* L10 NiCu (space group P4/mmm), Cu and Ni on each other's sites, charge: 0: DFT-r2SCAN site-exchange energy for two neighboring atoms -0.31 eV
* FeTi4S8 (space group No. 12), interchange of one Fe atom and one Ti atom, charge: 0: DFT-r2SCAN site-exchange energy for two neighboring atoms 0.69 eV
* IrF4 (space group Fdd2), F and Ir on each other's sites, charge: 0: DFT-r2SCAN (remark: ends as another defect, in which an exchanged atom lies far from the site that it was given) site-exchange energy for two neighboring atoms 3.75 eV
* Li4GeO4 (space group No. 63), interchange of one Ge atom and one Li atom, charge: 0: DFT-r2SCAN (remark: ends as another defect, in which an exchanged atom lies far from the site that it was given) site-exchange energy for two neighboring atoms 4.02 eV
* HgCd2Se3 (space group No. 9), interchange of one Cd atom and one Hg atom, charge: 0: r²SCAN+rVV10 site-exchange energy for two neighboring atoms -0.01 eV
* Ba3Ca2Si2N6 (space group No. 15), interchange of one Ba atom and one Ca atom, charge: 0: DFT-r2SCAN site-exchange energy for two neighboring atoms 0.99 eV
* SnGeTe2 (space group No. 160), interchange of one Ge atom and one Sn atom, charge: 0: r²SCAN+rVV10 site-exchange energy for two neighboring atoms 0.08 eV
* Pd5SnP (space group No. 123), interchange of one Pd atom and one Sn atom, charge: 0: DFT-r2SCAN site-exchange energy for two neighboring atoms 2.43 eV
* ZrIrSn (space group No. 190), interchange of one Ir atom and one Sn atom, charge: 0: DFT-r2SCAN site-exchange energy for two neighboring atoms 2.25 eV
* Ba5In4Te4S7 (space group Imm2), Ba and In on each other's sites, charge: 0: r²SCAN+rVV10 (remark: ends as another defect, in which an exchanged atom lies far from the site that it was given) site-exchange energy for two neighboring atoms 2.44 eV
* Pm2Ni3OsGe4 (space group P-4m2), Ni and Os on each other's sites, charge: 0: DFT-r2SCAN site-exchange energy for two neighboring atoms 0.07 eV
* Ge2Te3 (space group No. 162), interchange of one Ge atom and one Te atom, charge: 0: r²SCAN+rVV10 (remark: ends as another defect, in which an exchanged atom lies far from the site that it was given) site-exchange energy for two neighboring atoms 0.90 eV